crystal & system & method & remark & E_ads before reaction (negative = bound) [eV] & energy of reaction ΔE_r (reactants and products both separated) [eV] & energy of the separated products relative to the separated reactants for the best site identified [eV] & ΔE_rxn from separated reactants to products still adsorbed on the surface [eV] & energy change on desorption of the product molecule (adsorbed → gas) [eV] \\
\hline
OH-terminated α-cristobalite SiO2(101) with 4.9 OH nm⁻² as single silanols & reaction O-H* + SiH3Cl → O-SiH3* + HCl (first ligand exchange), 1.63 nm² supercell & RPBE//r2SCAN+rVV10 & not checked against measurements & 0.07 & 0.08 & 0.09 & 0.21 & -0.13 \\